First-principles data

crystal, symmetry, functional, result
LiTl3Br4 (lithium thallium bromide), "Pmn21, No. 31", r2SCAN+rVV10, mean Bader basin volume (Li) 4.0 Å³; mean Bader basin volume (Tl) 33.8 Å³; mean Bader basin volume (Br) 42.3 Å³
TlCaLaBr6 (thallium calcium lanthanum bromide), "P-31c, No. 163", hybrid DFT (HSE06), theoretical band gap 4.54 eV
Ba2ThZrS6 (barium thorium zirconium sulfide), "P21/c, No. 14", r2SCAN+rVV10, nearest neighbours (Zr–S) 2.55 Å; nearest neighbours (Th–S) 2.74 Å; nearest neighbours (Ba–S) 3.16 Å
C26H24N2O4, "P-1, No. 2", r2SCAN+rVV10, electron effective mass 3.80 electron masses
Ru-Pd-Pt compound RuPd2Pt9, "P4/mmm, No. 123", DFT (r2SCAN), magnetic moment 0.00 μB per atom
Ir2MoSi, P4/mmm, DFT (r2SCAN), resistivity times mean free path along worst axis 23.0 ×10⁻¹⁶ Ω m²
FrRbTe2 (francium rubidium telluride), "Pnma, No. 62", r2SCAN+rVV10, mean Bader basin volume (Fr) 47.4 Å³; mean Bader basin volume (Rb) 32.0 Å³; mean Bader basin volume (Te) 55.3 Å³
AgRhS2 (silver rhodium sulfide), "R-3m, No. 166", DFT (r2SCAN), bulk over shear modulus 3.89; longitudinal sound speed 4.73 km/s; transverse sound speed 2.07 km/s; mean sound speed 2.34 km/s; Debye temperature 259 K; minimum lattice thermal conductivity 0.69 W/(m K)
La4Bi2O (lanthanum bismuth oxide), "I4/mmm, No. 139", r2SCAN+rVV10, states at Fermi level with spin-orbit coupling 0.65 per eV per atom
Ca2Pd4P3, I-4m2, DFT (r2SCAN), shear modulus 37.6 GPa; Young's modulus 101 GPa; Poisson ratio 0.35; density 6.17 g/cm³; hydrostatic bulk modulus 114 GPa; universal anisotropy index 0.19
Pd-Pt-Au compound Pd3Pt4Au2, "P3m1, No. 156", DFT (r2SCAN), net spin moment (with spin-orbit coupling) 0.96 μB per formula unit
BaCuZn2, R3m, DFT (r2SCAN), interband ε2 (0.5 eV) 40; interband ε2 (0.75 eV) 32; interband ε2 (1 eV) 18; interband ε2 (1.25 eV) 15; interband ε2 (1.5 eV) 20; interband ε2 (2 eV) 9.4